Within r2SCAN with HSE06 band edges, a S-on-In antisite (S_In) in Sc3InS6 (scandium indium sulfide) in R3, rhombohedral is found to have an emission width at 300 K (electron capture at charge 0) of 0.45 eV.
Within r2SCAN with HSE06 band edges, a Mn dopant on a Mo site (Mn_Mo) in scheelite-type CaMoO4 (remark: further charges may be stable) is found to have an emission width at 300 K (hole capture at charge -1) of 0.64 eV.
Ni on Ga's site in AgGa2AsSe2 in I-4m2 was studied in r2SCAN+rVV10 with HSE06 band edges, where its emission width at 300 K (electron capture at charge 0) equals 0.21 eV.
Cl on O's site in BiTeO4 in C2 (site 4c at 0.1 0.3 0.36) was studied in r2SCAN with HSE06 band edges, where its emission width at 300 K (hole capture at charge -1) equals 0.63 eV.